Calculated properties

Si (Fd-3m) with Se on 3.12% of the Si sites (1.5×10²¹ cm⁻³), periodic array of neutral dopants, at the undoped r2SCAN lattice, no spin-orbit coupling / LAK on r2SCAN geometries (remark: not checked against measurements; its carriers are neither clearly free nor bound) / shift of the valence band maximum on doping, referenced to the host atomic cores: -0.183 eV / VBM spectral weight: 95 % / projection of the VBM state onto Se: 3.6 %
one H₂O impurity, intact or dissociated to a hydroxyl pair, in a-In-Ga-O (In:Ga = 2:1), at a site beside a void where it rests at charge 0 as two hydroxyls, with O bonded to Ga at 2.05 Å, In at 2.15 Å, In at 2.35 Å, and O bonded to Ga at 2.10 Å, In at 2.13 Å, In at 2.23 Å, Fermi level at the conduction band minimum, against water vapour / DD-PBE0 (remark: a learned potential made the glass; not checked against measurements, and a related check on crystals missed; without dispersion; one site in one model) / defect formation energy, q = 0: -0.38 eV